Calculated properties

When the Cs-Bi compound CsBi$_{2}$ (space group #227) is calculated with PBE+D3, the volume is 39 Å³ per atom.
We ran PBEsol on Mg$_{2}$ZnO$_{3}$ (magnesium zinc oxide) (space group #139) ([001]–[110] shear strain: +1.5%) (remark: without LO-TO splitting) and found that its top optical phonon is 558 cm⁻¹.
When Cu$_{2}$ZnSnO$_{4}$ (copper zinc tin oxide) (space group #99) (6 GPa) is calculated with PBE+D3(BJ)+U (remark: doubtful: the cell's symmetry or starting geometry may have kept it from a lower structure), the density of states within about 0.2 eV of the Fermi level is 0.326 states/eV per atom.
We ran PW91 on Bi2TiAlO6 (space group Fm-3m, #225) (remark: doubtful) and found that its density of states within about 0.2 eV of the Fermi level is 0.348 states/eV per atom.
When Cr$_{4}$GaAlC$_{2}$ (chromium gallium aluminum carbide) (space group #187) (biaxially strained by -1% in the (0001) plane) is calculated with WC, the density of states within about 0.2 eV of the Fermi level is 0.823 states/eV per atom.
When a sheet of Nb3WS4Se4 (+2% uniaxial strain in its plane, at right angles to a shortest lattice vector) is calculated with LDA (remark: doubtful), the work function is 5.8 eV.
When the Au-Cu-Sn compound AuCuSn$_{2}$ (space group #187) (-3% [1-100] uniaxial strain) is calculated with PBEsol, the mean transverse strain is 1.138 %.
When Cr$_{6}$RuPdN$_{2}$ (chromium ruthenium palladium nitride) (space group #123) is calculated with SevenNet-l3i5 (machine-learned potential), the shear modulus (Hill average) is 66.79 GPa, the Young's modulus (Hill average) is 185.2 GPa, the elastic constant C11 is 431.4 GPa, the elastic constant C12 is 185.4 GPa, the elastic constant C13 is 206.3 GPa and the elastic constant C33 is 391.6 GPa.